Calculated properties

* antimony(III) sulfide in C2/m: HSE06@PBE calculated VBM–CBM gap 1.4 eV; vs measured: Sb2S3 (Pnma): band gap 1.62 eV
* C4Si3Ta in Cm, point defect v_Si[0] (site 3 of 3), 24-atom simulation cell: DFT (r2SCAN) (remark: doubtful: a label or description may not fit the structure that was computed) average outward displacement of the defect's nearest neighbors -0.066 Å
* CoCu2 in Fm-3m, (111) surface, 16.0 Å thick film: DFT (PBE) (remark: doubtful: the cells may differ in a second way, such as a distortion that only some of them made, so their differences needn't come from the stated change) mean NN distance 2.368 Å, film thickness measured between the outermost atomic centers 12.89 Å, separation of the closest pair of atoms 2.341 Å
* Cd3HgS4 in Cm: DFT (PBEsol) hole eff. mass (directional harmonic avg.) 0.223 m₀